formula; space group; case; theory; remark; result
MoSi2; I4/mmm; Sb migration by the interstitial mechanism; PBEsol on r2SCAN geometries; "not checked against measurements; may not be converged with the cell's size"; solution energy at the highest saddle (against bulk Sb) 10.26 eV
cubic Nb; Im3̄m, no. 229; interstitial Zn diffusion; r2SCAN; not checked against measurements; solution energy at the highest saddle (against bulk Zn) 2.92 eV
Ti; P63/mmc; Be migration by the interstitial mechanism; PBEsol on r2SCAN geometries; not checked against measurements; solution energy at the highest saddle (against bulk Be) 2.12 eV
cubic W; Pm3̄n, no. 223; interstitial Ir diffusion; PBEsol on r2SCAN geometries; not checked against measurements; solution energy at the highest saddle (against bulk Ir) 7.37 eV
cubic RuSi; Pm3̄m, no. 221; interstitial Cr diffusion; optB86b-vdW on r2SCAN geometries; not checked against measurements; "solution energy at the highest saddle (against bulk Cr) 6.41 eV; energy of the true interstitial above the lowest form, where it takes a host atom's site 0.00 eV"
hexagonal TiB₂; P6/mmm, no. 191; interstitial Pt diffusion; optB86b-vdW on r2SCAN geometries; "not checked against measurements; may not be converged with the cell's size"; solution energy at the highest saddle (against bulk Pt) 11.81 eV